Calculated properties

Compound & Space group & System & Functional & Remark & Result \\
\hline
(0 0 1)-oriented Nb$_2$MoGe$_6$ surface & C222, No. 21 & t$_{film}$ = 20.1 Å & DFT (LDA) & - & near-Fermi-level density of states (DOS, window half-width ≈ 0.2 eV) 0.526 states/eV per atom \\
(1 0 0)-oriented IrCuZnGa surface & I-4m2, No. 119 & t$_{film}$ = 5.7 Å & DFT-r2SCAN & doubtful & near-Fermi-level density of states (DOS, window half-width ≈ 0.2 eV) 0.397 states/eV per atom \\
(1 1 0)-oriented Sc$_3$Te$_4$ surface & C2/m, No. 12 & t$_{film}$ = 7.8 Å & SOGGA & - & near-Fermi-level density of states (DOS, window half-width ≈ 0.2 eV) 0.683 states/eV per atom \\
Sc$_2$NiGa & - & (110) surface slab, ~9 Å thick, indexed on the ordered crystal's axes, outermost Ni replaced by Co & DFT-HSE06 & - & near-Fermi-level density of states (DOS, window half-width ≈ 0.2 eV) 0.605 states/eV per atom \\
(1 1 0)-oriented PtNiCu$_3$ surface & Imm2, No. 44 & t$_{film}$ = 8.4 Å & OFR2 & - & near-Fermi-level density of states (DOS, window half-width ≈ 0.2 eV) 0.736 states/eV per atom \\
Nb$_2$W$_5$ & R-3m, No. 166 & - & DFT-PBEsol & - & near-Fermi-level density of states (DOS, window half-width ≈ 0.2 eV) 0.412 states/eV per atom; arithmetic mean of the Voigt and Reuss shear moduli 126.2 GPa; isotropic Young's modulus in the Voigt–Reuss–Hill (VRH) scheme 329.2 GPa; elastic constant C$_{11}$ 444.8 GPa; elastic constant C$_{12}$ 193.0 GPa; elastic constant C$_{13}$ 205.5 GPa \\
(0 0 1)-oriented SrCo$_4$Ge$_6$ surface & I-42m, No. 121 & t$_{film}$ = 12.8 Å & DFT-PBEsol & - & near-Fermi-level density of states (DOS, window half-width ≈ 0.2 eV) 0.526 states/eV per atom \\
Ru$_2$CoNiAl$_4$ & I4/mmm, No. 139 & - & HISS & - & near-Fermi-level density of states (DOS, window half-width ≈ 0.2 eV) 0.266 states/eV per atom \\
SrPd2Si2 & I4/mmm & (100) surface, 4.3 Å film & DFT-PBEsol & doubtful & near-Fermi-level density of states (DOS, window half-width ≈ 0.2 eV) 0.674 states/eV per atom \\
(0 1 0)-oriented Y$_3$CoTe surface & P2$_1$/m, No. 11 & t$_{film}$ = 9.7 Å & vdW-DF-cx & - & near-Fermi-level density of states (DOS, window half-width ≈ 0.2 eV) 0.891 states/eV per atom \\
(1 1 0)-oriented ordered Ba$_{0.5}$Sr$_{0.25}$Ca$_{0.25}$ surface & F-43m, No. 216 & t$_{film}$ = 6.6 Å & DFT-HSE06 & doubtful & near-Fermi-level density of states (DOS, window half-width ≈ 0.2 eV) 1.009 states/eV per atom \\
Ca$_2$ScO$_3$ & - & (001) surface slab, film thickness ~10 Å, {110}-oriented with respect to the parent cubic axes & vdW-DF-cx & - & near-Fermi-level density of states (DOS, window half-width ≈ 0.2 eV) 0.329 states/eV per atom \\
(1 1 0)-oriented NbRuCu surface & I4mm, No. 107 & t$_{film}$ = 4.6 Å & BEEF-vdW & - & near-Fermi-level density of states (DOS, window half-width ≈ 0.2 eV) 0.982 states/eV per atom \\
(0 0 1)-oriented Zr$_2$Ge surface & P4/nmm, No. 129 & t$_{film}$ = 7.7 Å & r2SCAN+rVV10 & - & near-Fermi-level density of states (DOS, window half-width ≈ 0.2 eV) 1.292 states/eV per atom \\
BaGa$_5$ & - & (10-10) surface slab, around 8 angstroms thick, outermost gallium swapped out for platinum & rMS-RPBEl & doubtful & near-Fermi-level density of states (DOS, window half-width ≈ 0.2 eV) 0.489 states/eV per atom \\
AgInBi & Immm & (100) surface, 4.2 Å film & SOGGA & - & near-Fermi-level density of states (DOS, window half-width ≈ 0.2 eV) 0.682 states/eV per atom \\